First-principles data

Mo4S7Se (Pm), neutral molybdenum vacancy (V_Mo) (site 2 of 4), vs. pure elements, 24 atoms/cell / PBE+D3(BJ) / defect formation energy: 6.1 eV
LaYNb2O8 (C2), neutral antisite lanthanum on the niobium sublattice (La_Nb) (site 2 of 2), vs. pure elements, 24 atoms/cell / PET-OMat-S (machine-learned potential) / defect formation energy: 3.2 eV
Si8CGe7 (P1), neutral silicon vacancy (V_Si) (site 4 of 4), vs. pure elements, 32 atoms/cell / optB88-vdW (remark: doubtful: it includes the strain energy of another functional's geometry) / defect formation energy: 2.0 eV
R8 Ge (R-3), neutral hydrogen in an interstitial position (H_i), (0001) biaxial strain ε = +1%, 32-atom cell, relative to the pure elements / GGA-PBE / defect formation energy: 0.5 eV
Cd8S4Se3Te (Pm), neutral antisite sulfur on the selenium sublattice (S_Se) (site 3 of 3), vs. pure elements, 32 atoms/cell / GGA-PBE / defect formation energy: 0.0 eV
TiMo (Cmmm), neutral titanium vacancy (V_Ti), supercell of 32 atoms, under titanium-rich conditions / PET-OMat-S (machine-learned potential) / defect formation energy: 2.7 eV
WSSe (P-3m1), neutral sulfur vacancy (V_S), (0001) biaxial strain ε = +1.5% (indexed on the ordered crystal's axes), 24 atoms per cell, elemental reference states / MACE-MPA-0 (machine-learned potential) (remark: doubtful: it includes the strain energy of another functional's geometry) / defect formation energy: 3.1 eV
Hf3ZrS5Se3 (Pm), neutral sulfur vacancy (V_S) (site 2 of 5), vs. pure elements, 24 atoms/cell / LDA (remark: doubtful: it includes the strain energy of another functional's geometry) / defect formation energy: 4.6 eV
Pb6SiO8 (P63mc), neutral antisite silicon on the lead sublattice (Si_Pb) (site 1 of 2), vs. pure elements, 30 atoms/cell / SevenNet-0 (machine-learned potential) / defect formation energy: -1.0 eV
NbWTe4 (P-6m2), neutral tellurium vacancy (V_Te) (next to 3 Nb), vs. pure elements, 24 atoms/cell / r2SCAN+rVV10 (remark: doubtful: it includes the strain energy of another functional's geometry) / defect formation energy: 2.0 eV
WGeSi (I4mm), neutral germanium vacancy (V_Ge), vs. pure elements, 27 atoms/cell / PET-OMat-S (machine-learned potential) / defect formation energy: 1.7 eV
Sn3PbSe4 (Pm-3m), neutral antisite selenium on the lead sublattice (Se_Pb), vs. pure elements, 32 atoms/cell / PET-OMat-S (machine-learned potential) / defect formation energy: 2.3 eV
InGa2N3 (I-4m2), neutral gallium vacancy (V_Ga), vs. pure elements, 30 atoms/cell / PET-OMat-S (machine-learned potential) / defect formation energy: 7.0 eV
SnBiSbSe4 (R3m), neutral antisite selenium on the tin sublattice (Se_Sn), vs. pure elements, 28 atoms/cell / PET-MAD-S 1.6 (machine-learned potential) (remark: doubtful: it includes the strain energy of another functional's geometry) / defect formation energy: 1.6 eV
InAlAsSb (R3m), neutral As-on-Sb antisite, 28-atom cell, from the pure elements / PBE+D3 (remark: doubtful: it includes the strain energy of another functional's geometry) / defect formation energy: -0.3 eV
GaAl3B2N6 (Cm), neutral N vacancy (site 6 of 6), 36-atom cell, from the pure elements / LAK (remark: doubtful: it includes the strain energy of another functional's geometry) / defect formation energy: 6.1 eV